First-principles data

DFT-r2SCAN predicts that Y6As5S [C2/m, #12] (remark: metallic, and in good metals electrons carry most of the heat) has a bulk over shear modulus of 1.42, a longitudinal sound speed of 5.50 km/s, a transverse sound speed of 3.31 km/s, a mean sound speed of 3.66 km/s, a Debye temperature of 377 K and a minimum lattice thermal conductivity of 0.81 W/(m K).
DFT-r2SCAN gives Lu3TaO7 (lutetium tantalum oxide) [Cmcm, #63] an electron effective mass of 2.70 m_e.
DFT-r2SCAN gives Lu5Pd2Sb (lutetium palladium antimonide) [I4/mcm, #140] an electrons per atom (filled shells, Sb 5s) of 1.4, a band centre from the Fermi level (filled shells, Sb 5s) of -10.20 eV, an electrons per atom (filled shells, Sb 5p) of 3.8 and a band centre from the Fermi level (filled shells, Sb 5p) of -3.41 eV.
DFT-r2SCAN gives Nb2CoRh5 intermetallic [Amm2, #38] a largest spin moment within a sphere of 1.75 μB.
r2SCAN+rVV10 gives C4H6Cl2N2OV [P-1] a calculated band gap of 2.15 eV.
DFT-r2SCAN predicts that PdCaAsO6 [P312, #149] has an interband ε2 (0.5 eV) of 2.7, an interband ε2 (0.75 eV) of 11, an interband ε2 (1 eV) of 5.8, an interband ε2 (1.25 eV) of 2.6, an interband ε2 (1.5 eV) of 0.94 and an interband ε2 (2 eV) of 0.53.
DFT-r2SCAN predicts that La2Pd12Si7 [P-3] has a colour CIELAB (L*) of 76, a colour CIELAB (a*) of 1, a colour CIELAB (b*) of 4 and a colour CIELAB (C*) of 4.
r2SCAN+rVV10 gives CsN2H6Te [C2/c, #15] an interband ε2 (0.5 eV) of 0.00, an interband ε2 (0.75 eV) of 0.00, an interband ε2 (1 eV) of 0.00, an interband ε2 (1.25 eV) of 0.00, an interband ε2 (1.5 eV) of 0.00 and an interband ε2 (2 eV) of 0.03.